Simulation summary

Formula; Space group; Theory; K0 [GPa]
BaAu4In2Bi; R-3m; DFT-r2SCAN; 63